DFT results

Compound & Symmetry & Method & Remark & Result \\
\hline
In$_2$VO$_5$ & Pna2$_1$ & r²SCAN+U shifted to the HSE06 gap & - & long-wavelength refractive index 2.18; optical permittivity ε$_{opt}$ 4.75; RI at 589 nm 2.29; long-wavelength Δn 0.184; birefringence (λ = 589 nm) 0.267; threshold energy for direct absorption of 1 per micrometer 2.62 eV \\
RbMgVBr6 & C2 & r²SCAN+U+rVV10 & - & E$_{hull}$ 39 meV atom⁻¹; density ρ 3.59 g/cm³ \\
Ag$_5$AlF$_8$ & I-4 & DFT (r2SCAN) & - & linear pressure coefficient of E$_g$ -47.1 meV/GPa; computed ∂E$_g$/∂(ln V) 0.93 eV; computed volume deformation potential of the minimum direct band gap 0.82 eV; incompressibility K 19.7 GPa \\
SrAg$_2$In$_2$ & C2/m & DFT (r2SCAN) & - & interband contribution to ε$_2$ at 0.5 eV 52; interband contribution to ε$_2$ at 0.75 eV 32; interband contribution to ε$_2$ at 1 eV 28; interband contribution to ε$_2$ at 1.25 eV 30; interband contribution to ε$_2$ at 1.5 eV 29; interband contribution to ε$_2$ at 2 eV 12 \\
NiIrP & F-43m & DFT (r2SCAN) & - & second-order elastic constant C$_{11}$ 343 GPa; second-order elastic constant C$_{12}$ 205 GPa; second-order elastic constant C$_{44}$ 68.4 GPa \\
La2MgZn3Ga4 & P-4m2 & DFT (r2SCAN) & - & density of electronic states at ε$_F$ 0.31 per eV per atom \\
La$_3$P$_2$S & Immm & r²SCAN+rVV10 & metallic, and in good metals electrons carry most of the heat & K/μ 1.68; longitudinal elastic wave velocity (v$_l$) 5.27 km s⁻¹; v$_t$ 3.03 km s⁻¹; mean sound velocity v$_m$ 3.37 km s⁻¹; characteristic Debye temperature Θ 335 K; lower limit of lattice thermal conductivity 0.70 W m-1 K-1 \\
Ti$_7$In$_5$ & C2/m & DFT (r2SCAN) & - & ρ × λ (worst axis) 58.3 ×10⁻¹⁶ Ω m² \\
V$_2$CoNi & P4/mmm & DFT (r2SCAN) & - & Drude plasma frequency 5.32 eV; square root of the mean-square Fermi velocity 3.82 ×10⁵ m/s; ρλ 6.96 ×10⁻¹⁶ Ω m²; min. plasma freq. 4.71 eV; Drude plasma energy (maximum over directions) 5.60 eV; product of resistivity and electron mean free path along the most favourable axis 6.08 ×10⁻¹⁶ Ω m² \\
Ta$_2$NiRu$_5$B$_2$ & P4/mbm & DFT (r2SCAN) & - & Fermi-level DOS projected onto Ta 5d orbitals (per eV per Ta atom) 0.42; Fermi-level DOS projected onto Ni 3d orbitals (per eV per Ni atom) 0.85; Fermi-level DOS projected onto Ru 4d orbitals (per eV per Ru atom) 0.45; Fermi-level DOS projected onto B 2p orbitals (per eV per B atom) 0.092 \\
CsKPdH$_2$ & I4mm & r²SCAN shifted to the HSE06 gap & - & long-wavelength refractive index 2.15; optical permittivity ε$_{opt}$ 4.61; RI at 589 nm 2.95; long-wavelength Δn 0.301; birefringence (λ = 589 nm) 1.245; threshold energy for direct absorption of 1 per micrometer 2.03 eV \\
Ca$_2$Pd$_4$Sn$_3$ & Cmce & DFT (r2SCAN) & - & average QTAIM charge of Ca 1.40 e; average QTAIM charge of Pd -0.83 e; average QTAIM charge of Sn 0.17 e \\